{"compound": "Bi2Al2Y5", "space_group": "Cmce", "method": "r2SCAN", "V/N [Å^3/atom]": 28.4}
{"compound": "Pm-3m BaMoO3(100) on Im-3m Fe(100)", "method": "r2SCAN+rVV10", "ideal work of separation [J/m2]": 3.91, "minimum atom–atom distance between film and substrate [Å]": 1.91, "Φ(BaMoO3) − Φ(Fe) [eV]": -0.540}
{"compound": "AgAlSe2(101) [I-42d] deposited on FeSi(100) [P213]", "method": "r2SCAN+rVV10 with HSE06 band edges", "VBO (AgAlSe2 relative to FeSi) [eV]": -0.189, "CBO (AgAlSe2 relative to FeSi) [eV]": 0.668}
{"compound": "Ga2SrAs2O7", "space_group": "R32", "method": "HSE06", "computed smallest direct gap [eV]": 5.52, "bandgap calculated with spin–orbit coupling (SOC) [eV]": 5.37}
{"compound": "AlF3(01-12) [R-3c]/HfO2(100) [P42/nmc] stack", "method": "r2SCAN+rVV10", "ideal work of separation [J/m2]": 0.588, "minimum atom–atom distance between film and substrate [Å]": 2.18, "dipole potential step across the interface [eV]": -0.638}
{"compound": "bilayer with GaS on top of WSe2", "method": "HSE06 with r2SCAN's spin-orbit shift", "computed band gap of WSe2 [eV]": 1.72, "computed band gap of GaS [eV]": 3.30}
{"compound": "P42/mnm TiO2(110) on P63/mmc MoSe2(0001)", "method": "r2SCAN+rVV10 with HSE06 band edges", "VBO (TiO2 relative to MoSe2) [eV]": -2.45, "CBO (TiO2 relative to MoSe2) [eV]": -0.482}
{"compound": "WS2(0001) [P63/mmc]/Si3N4(10-10) [P31c] stack", "method": "r2SCAN+rVV10", "ideal work of separation [J/m2]": 0.632, "minimum atom–atom distance between film and substrate [Å]": 2.35, "dipole potential step across the interface [eV]": -1.00}
{"compound": "monolayer SnO on NbSe2", "method": "r2SCAN+rVV10", "unrelaxed work of adhesion [J/m2]": 0.264, "interlayer distance [Å]": 3.44, "work function Φ of the contact [eV]": 5.79, "ΔE_vac on adding the sheet [eV]": -0.602}
{"compound": "monolayer ZrNCl on Ti3C2Cl2", "method": "r2SCAN+rVV10", "unrelaxed work of adhesion [J/m2]": 0.234, "interlayer distance [Å]": 3.27, "work function Φ of the contact [eV]": 4.54, "ΔE_vac on adding the sheet [eV]": 0.254}
{"compound": "TaC(100) [Fm-3m] on NaScO2(10-14) [R-3m]", "method": "r2SCAN+rVV10 with HSE06 band edges", "remark": "this method failed a lab check: a barrier's change between two metals on one substrate", "n-type Schottky barrier height [eV]": 1.37, "p-type Schottky barrier height [eV]": 4.42}
{"compound": "KxAg1−xSbO3 (x = 0.5)/KNbO3 heterojunction grown on AgNbO3(001)", "method": "a dielectric-dependent hybrid with spin–orbit coupling", "remark": "this method failed a lab check: barrier for electrons", "CBO (KNbO3 relative to K0.5Ag0.5SbO3) [eV]": 1.39}
{"compound": "C2/m MgV2O6(10-1) on P63/mmc WSe2(0001), fit 2", "method": "r2SCAN+rVV10", "ideal work of separation [J/m2]": 0.316, "minimum atom–atom distance between film and substrate [Å]": 3.07, "dipole potential step across the interface [eV]": 0.287}
{"compound": "P6/mmm HfB2(0001) on R-3 CaSnO3(0001)", "method": "r2SCAN+rVV10 with HSE06 band edges", "remark": "this method failed a lab check: a barrier's change between two metals on one substrate", "n-type Schottky barrier height [eV]": -0.0791, "p-type Schottky barrier height [eV]": 4.88}
{"compound": "TaC(100) [Fm-3m]/Cr5B3(112) [I4/mcm] stack", "method": "r2SCAN+rVV10", "ideal work of separation [J/m2]": 3.74, "minimum atom–atom distance between film and substrate [Å]": 1.66, "Φ(TaC) − Φ(Cr5B3) [eV]": -1.37}
{"compound": "IrP3(100) [Im-3]/BaTe3(001) [P-421m] stack", "method": "r2SCAN+rVV10", "ideal work of separation [J/m2]": 1.07, "minimum atom–atom distance between film and substrate [Å]": 2.53, "dipole potential step across the interface [eV]": 0.373}